pyrite-type nickel diarsenide / PET-OMat-S (machine-learned potential) / minimum optical phonon frequency ω_min at the Γ point (imaginary modes negative) 95.68 cm⁻¹
rhombohedral YSc2GaN4 (R3m) / PET-OMAD-S (machine-learned potential) / minimum optical phonon frequency ω_min at the Γ point (imaginary modes negative) 90.19 cm⁻¹
wurtzite zinc(II) sulfide, initial structure: wurtzite / r2SCAN / minimum optical phonon frequency ω_min at the Γ point (imaginary modes negative) 71.87 cm⁻¹ / ⟨ε∞⟩ 5.381 / direction-averaged n(0) 2.320 / birefringence n∥ − n⊥ relative to the optic axis 0.024; vs measured: ZnS (cubic): refractive index = 2.368 (wavelength not clearly stated); ZnS (phase not stated): electronic permittivity = 5.17; ZnS (wurtzite, P63mc): size of the birefringence = 0.004 (single crystal, at 1400 nm)
cobalt dichloride, nanosheet / PW91 / minimum optical phonon frequency ω_min at the Γ point (imaginary modes negative) 153.4 cm⁻¹